Crystal & Space group & Case & Method & Remark & Result \\
\hline
RhSn$_2$ & I4/mcm & +3% (110) biaxial strain & WC & - & frequency of the lowest Γ-point optical mode (negative values denote imaginary frequencies) 81.59 cm⁻¹ \\
Ta$_4$CuPtAl$_4$ & Amm2 & - & HSE06 & - & frequency of the lowest Γ-point optical mode (negative values denote imaginary frequencies) 85.11 cm⁻¹ \\
Ba3CaTe4 & Cmmm & -2% biaxial strain in the (001) plane & r²SCAN & - & frequency of the lowest Γ-point optical mode (negative values denote imaginary frequencies) 40.81 cm⁻¹; one-third of the trace of the high-frequency dielectric tensor 5.588; long-wavelength index of refraction (isotropic average) 2.364 \\
GeSi$_6$C & P3m1 & - & HSE06 & - & frequency of the lowest Γ-point optical mode (negative values denote imaginary frequencies) 67.81 cm⁻¹ \\
ZnAl2SnO6 & P-3m1 & +2.4% biaxial strain in the (0001) plane & rev-vdW-DF2 & - & frequency of the lowest Γ-point optical mode (negative values denote imaginary frequencies) 55.74 cm⁻¹ \\
In$_6$NP$_4$As & R3 & -1% (0001) biaxial strain & GFN1-xTB (tight binding) & - & frequency of the lowest Γ-point optical mode (negative values denote imaginary frequencies) 40.40 cm⁻¹ \\
BaSrBi$_2$S$_5$ & Cm & - & r²SCAN & - & frequency of the lowest Γ-point optical mode (negative values denote imaginary frequencies) 50.47 cm⁻¹; one-third of the trace of the high-frequency dielectric tensor 8.318; long-wavelength index of refraction (isotropic average) 2.884 \\
Mg2SeTe & R-3m & - & PBEsol & - & frequency of the lowest Γ-point optical mode (negative values denote imaginary frequencies) 78.79 cm⁻¹; one-third of the trace of the high-frequency dielectric tensor 7.940; long-wavelength index of refraction (isotropic average) 2.818 \\
CsAu$_3$Te$_2$ & P$\bar{3}$m1 & - & r²SCAN & doubtful: it relaxed to a cell whose proportions differ from the given one's by over 8% & frequency of the lowest Γ-point optical mode (negative values denote imaginary frequencies) 18.57 cm⁻¹ \\
In$_4$N$_3$Sb & R3m & - & r²SCAN & - & frequency of the lowest Γ-point optical mode (negative values denote imaginary frequencies) 25.63 cm⁻¹ \\
LiAg$_2$In$_3$O$_6$ & C2/m & - & r²SCAN & - & frequency of the lowest Γ-point optical mode (negative values denote imaginary frequencies) 62.79 cm⁻¹ \\
LaMnFePb$_2$ & I$\bar{4}$m2 & - & PBEsol & not the ground state & frequency of the lowest Γ-point optical mode (negative values denote imaginary frequencies) -46.19 cm⁻¹ \\
Ga$_4$N$_3$P & P3m1 & - & PBEsol & - & frequency of the lowest Γ-point optical mode (negative values denote imaginary frequencies) 69.66 cm⁻¹ \\
Ba$_2$Ta$_2$O$_7$ & Imma & keeping the Ba$_2$Bi$_2$O$_7$ lattice & HSE06 & - & frequency of the lowest Γ-point optical mode (negative values denote imaginary frequencies) -244.2 cm⁻¹ \\
Bi$_3$SbS$_3$Te$_3$ & Pm & -2.4% [010] uniaxial strain, lateral dimensions fixed & SevenNet-0+D3(BJ) (machine-learned potential) & - & frequency of the lowest Γ-point optical mode (negative values denote imaginary frequencies) 26.36 cm⁻¹ \\
CsInSe & Cmcm & - & r²SCAN & - & frequency of the lowest Γ-point optical mode (negative values denote imaginary frequencies) 35.47 cm⁻¹ \\